## gaseous CuCp(NH3), name: ammine(cyclopentadienyl)copper
ωB97M-V//ωB97X-D3(BJ) results
remark: not checked against measurements; more diffuse functions might bind the anion more
adiabatic electron affinity Eea: 0.02 eV
vertical detachment energy of the anion: 0.06 eV

## gaseous OPh, name: phenoxyl radical
PBE0-D3(BJ)//ωB97X-D3(BJ) results
remark: this method's mean absolute error is over its lab check's limit
adiabatic electron affinity Eea: 2.16 eV

## gaseous ZrCp(NH2)3, name: triamido(cyclopentadienyl)zirconium
ωB97M-V//ωB97X-D3(BJ) results
remark: not checked against measurements; more diffuse functions might bind the anion more; the ion is at best metastable
adiabatic electron affinity Eea: -0.42 eV
vertical detachment energy of the anion: 0.03 eV

## gaseous AlEt2Cl, name: chlorodiethylaluminium
B2GP-PLYP-D3(BJ)//ωB97X-D3(BJ) results
remark: not checked against measurements
adiabatic electron affinity Eea: 0.37 eV
vertical detachment energy of the anion: 1.29 eV